formula	case	theory	remark	result
otherwise H-covered Si(110)	reaction Si3H8(g) → SiH(SiH3)2* + H* (dissociative adsorption) at two bonded surface atoms (bare Si and bare Si), 1.25 nm² cell	transition-state theory on HSE06-D3(BJ)//r2SCAN+rVV10	r2SCAN+rVV10 missed its lab check on barriers	log10 k_ads→TS (k in s⁻¹) at 800 °C 11.0; log10 k_ads→TS (k in s⁻¹) at 1000 °C 11.2
H-terminated Si(001)-(2×1) with one monolayer of Ge on top, bare only at the reaction site	reaction SiHCl* → Si* + HCl(g) (elimination from an adsorbed fragment; the group's Cl leaves with one of its own H atoms) bridging the two atoms of one dimer (Ge and Ge), slab model with a 2.36 nm² lateral cell	transition-state theory on r2SCAN+rVV10	not checked against measurements	log10 of k in 1/s for the activated step at a temperature of 400 °C -5.3; log10 of k in 1/s for the activated step at a temperature of 600 °C -0.9; log10 of k in 1/s for the activated step at a temperature of 800 °C 1.8; log10 of k in 1/s for the activated step at a temperature of 1000 °C 3.7
α-cristobalite SiO2(101) slab terminated by 4.9 single Si–OH groups per nm² of surface	etch step (*O)3Si(CH3) + HF(g) + H2O(g) → (*O)2SiF(CH3) + *OH + H2O(g) (HF breaking the Si-O back bond, with H2O as the proton's relay), simulation box with 1.63 nm² in-plane area	transition-state theory on HSE06-D3(BJ)//r2SCAN+rVV10	r2SCAN+rVV10 missed its lab check on barriers; the products lie above the transition state	log10 of the elementary-step rate constant in s⁻¹ from the adsorbed state at T = 25 °C -17.1; log10 of the elementary-step rate constant in s⁻¹ from the adsorbed state at T = 250 °C -4.4; log10 of the elementary-step rate constant in s⁻¹ from the adsorbed state at T = 600 °C 2.4